Calculated properties

- β-Ga2O3 (C2/m), Sn on Ga's site next to Zn on Ga's site, in its lowest form at each charge: DFT-r2SCAN (remark: the pair may not be bound; the supercell may bias an open shell's anisotropy; not checked against measurements) minimum eigenvalue of the elastic dipole tensor P(q = +2), electron chemical potential at the VBM (positive for a defect that expands the host) 8.5 eV, P_2 (principal elastic dipole components ordered P_1 ≤ P_2 ≤ P_3, positive = expansive), q = +2, E_F = E_VBM 11.9 eV, maximum principal elastic dipole, charge +2, E_F − E_VBM = 0 (positive for expansion) 13.4 eV
- α-quartz silica (No. 154), Zr–vacancy defect pair (ZrSi–VO), energetically preferred configuration in each charge state: DFT-HSE06 (remark: the supercell may bias an open shell's anisotropy; not checked against measurements) minimum eigenvalue of the elastic dipole tensor P(q = -1), electron chemical potential at the VBM (positive for a defect that expands the host) -0.7 eV, P_2 (principal elastic dipole components ordered P_1 ≤ P_2 ≤ P_3, positive = expansive), q = -1, E_F = E_VBM 4.8 eV, maximum principal elastic dipole, charge -1, E_F − E_VBM = 0 (positive for expansion) 7.5 eV
- rhombohedral lanthanum aluminate (No. 167), Sr substituting for La (SrLa), energetically preferred configuration in each charge state: DD-r²SCAN (remark: rough, as the host's stress is far from linear; the supercell may bias an open shell's anisotropy; not checked against measurements) minimum eigenvalue of the elastic dipole tensor P(q = +1), electron chemical potential at the VBM (positive for a defect that expands the host) -1.5 eV, P_2 (principal elastic dipole components ordered P_1 ≤ P_2 ≤ P_3, positive = expansive), q = +1, E_F = E_VBM 2.8 eV, maximum principal elastic dipole, charge +1, E_F − E_VBM = 0 (positive for expansion) 5.3 eV
- wurtzite AlN (P63mc), S on N's site next to Zn on Al's site, in its lowest form at each charge: DFT-r2SCAN (remark: not checked against measurements) minimum eigenvalue of the elastic dipole tensor P(q = +1), electron chemical potential at the VBM (positive for a defect that expands the host) 17.4 eV, P_2 (principal elastic dipole components ordered P_1 ≤ P_2 ≤ P_3, positive = expansive), q = +1, E_F = E_VBM 19.4 eV, maximum principal elastic dipole, charge +1, E_F − E_VBM = 0 (positive for expansion) 20.8 eV
- zinc-blende GaAs (F-43m), Mg on Ga's site next to interstitial H, in its lowest form at each charge: DFT-HSE06 (remark: the pair may not be bound) minimum eigenvalue of the elastic dipole tensor P(q = -2), electron chemical potential at the VBM (positive for a defect that expands the host) 2.1 eV, P_2 (principal elastic dipole components ordered P_1 ≤ P_2 ≤ P_3, positive = expansive), q = -2, E_F = E_VBM 5.9 eV, maximum principal elastic dipole, charge -2, E_F − E_VBM = 0 (positive for expansion) 6.1 eV
- 4H-silicon carbide, Si–Si defect pair (SiC–SiC), energetically preferred configuration in each charge state: DFT-r2SCAN (remark: not checked against measurements) minimum eigenvalue of the elastic dipole tensor P(q = +1), electron chemical potential at the VBM (positive for a defect that expands the host) 29.0 eV, P_2 (principal elastic dipole components ordered P_1 ≤ P_2 ≤ P_3, positive = expansive), q = +1, E_F = E_VBM 46.8 eV, maximum principal elastic dipole, charge +1, E_F − E_VBM = 0 (positive for expansion) 49.2 eV
- ZnTe (F-43m), vacancy of Zn next to a vacancy of Zn, in its lowest form at each charge: DFT-r2SCAN (remark: the pair may not be bound; not checked against measurements) minimum eigenvalue of the elastic dipole tensor P(q = -3), electron chemical potential at the VBM (positive for a defect that expands the host) -11.9 eV, P_2 (principal elastic dipole components ordered P_1 ≤ P_2 ≤ P_3, positive = expansive), q = -3, E_F = E_VBM -8.0 eV, maximum principal elastic dipole, charge -3, E_F − E_VBM = 0 (positive for expansion) -7.1 eV
- monoclinic zirconia (No. 14), Ta interstitial (Ta_{i}), at the lowest point of the migration energy curve: DFT-HSE06 (remark: a rival form or path lies close; the supercell may bias an open shell's anisotropy; not checked against measurements) minimum eigenvalue of the elastic dipole tensor P(q = +2), electron chemical potential at the VBM (positive for a defect that expands the host) 11.8 eV, P_2 (principal elastic dipole components ordered P_1 ≤ P_2 ≤ P_3, positive = expansive), q = +2, E_F = E_VBM 23.7 eV, maximum principal elastic dipole, charge +2, E_F − E_VBM = 0 (positive for expansion) 24.4 eV
- cassiterite (tin dioxide), Zr–vacancy defect pair (ZrSn–VSn), at the lowest point of the migration energy curve: DFT-r2SCAN (remark: not checked against measurements) minimum eigenvalue of the elastic dipole tensor P(q = -4), electron chemical potential at the VBM (positive for a defect that expands the host) 14.4 eV, P_2 (principal elastic dipole components ordered P_1 ≤ P_2 ≤ P_3, positive = expansive), q = -4, E_F = E_VBM 19.5 eV, maximum principal elastic dipole, charge -4, E_F − E_VBM = 0 (positive for expansion) 20.3 eV
- cubic yttrium oxide (No. 206), Ca–Zr defect pair (CaY–ZrY), energetically preferred configuration in each charge state: DD-r²SCAN (remark: not checked against measurements) algebraically smallest eigenvalue of P_ij, the elastic dipole tensor, in the 0 charge state (positive if the crystal expands) -6.7 eV, second-largest principal component of the elastic dipole tensor for charge state 0 (positive if the defect expands the lattice) -5.3 eV, largest principal value of the elastic dipole tensor in charge state 0 (positive for lattice expansion) -3.5 eV
- gallium nitride, Ca–H defect pair (Ca_{Ga}–H_{i}), energetically preferred configuration in each charge state: DFT-HSE06 (remark: not checked against measurements) minimum eigenvalue of the elastic dipole tensor P(q = +1), electron chemical potential at the VBM (positive for a defect that expands the host) 14.3 eV, P_2 (principal elastic dipole components ordered P_1 ≤ P_2 ≤ P_3, positive = expansive), q = +1, E_F = E_VBM 18.6 eV, maximum principal elastic dipole, charge +1, E_F − E_VBM = 0 (positive for expansion) 19.2 eV
- o-hafnium oxide (No. 29), N–Ta defect pair (NO–TaHf), energetically preferred configuration in each charge state: DFT-r2SCAN (remark: the supercell may bias an open shell's anisotropy; not checked against measurements) minimum eigenvalue of the elastic dipole tensor P(q = +1), electron chemical potential at the VBM (positive for a defect that expands the host) -5.5 eV, P_2 (principal elastic dipole components ordered P_1 ≤ P_2 ≤ P_3, positive = expansive), q = +1, E_F = E_VBM -2.4 eV, maximum principal elastic dipole, charge +1, E_F − E_VBM = 0 (positive for expansion) 0.5 eV
- silicon, Se–vacancy defect pair (SeSi–VSi), energetically preferred configuration in each charge state: DFT-r2SCAN (remark: the spin is unsure) algebraically smallest eigenvalue of P_ij, the elastic dipole tensor, in the 0 charge state (positive if the crystal expands) -8.7 eV, second-largest principal component of the elastic dipole tensor for charge state 0 (positive if the defect expands the lattice) -8.7 eV, largest principal value of the elastic dipole tensor in charge state 0 (positive for lattice expansion) 0.3 eV
- zircon (ZrSiO4), La–P defect pair (LaZr–PSi), energetically preferred configuration in each charge state: DD-r²SCAN (remark: not checked against measurements) minimum eigenvalue of the elastic dipole tensor P(q = -2), electron chemical potential at the VBM (positive for a defect that expands the host) 29.1 eV, P_2 (principal elastic dipole components ordered P_1 ≤ P_2 ≤ P_3, positive = expansive), q = -2, E_F = E_VBM 32.9 eV, maximum principal elastic dipole, charge -2, E_F − E_VBM = 0 (positive for expansion) 42.7 eV
- wurtzite BeO (P63mc), B on Be's site next to a vacancy of Be, in its lowest form at each charge: DD-r²SCAN (remark: not checked against measurements) minimum eigenvalue of the elastic dipole tensor P(q = +1), electron chemical potential at the VBM (positive for a defect that expands the host) -3.7 eV, P_2 (principal elastic dipole components ordered P_1 ≤ P_2 ≤ P_3, positive = expansive), q = +1, E_F = E_VBM 0.3 eV, maximum principal elastic dipole, charge +1, E_F − E_VBM = 0 (positive for expansion) 5.7 eV
- α-alumina (No. 167), Si–Zr defect pair (SiAl–ZrAl), energetically preferred configuration in each charge state: DFT-HSE06 (remark: not checked against measurements) algebraically smallest eigenvalue of P_ij, the elastic dipole tensor, in the 0 charge state (positive if the crystal expands) 22.4 eV, second-largest principal component of the elastic dipole tensor for charge state 0 (positive if the defect expands the lattice) 29.6 eV, largest principal value of the elastic dipole tensor in charge state 0 (positive for lattice expansion) 29.6 eV